Computed values

formula & case & theory & remark & oxygen-17 quadrupolar coupling C_Q [MHz] \\
\hline
InGaZnO$_4$ with an amorphous structure & O atom (bonded to 1 In, 2 Ga and 1 Zn at 1.85 to 2.21 Å), pristine, quenched model 6 & HSE06 on r2SCAN geometries & such values missed their lab check; a learned potential made the glass & -2.07 \\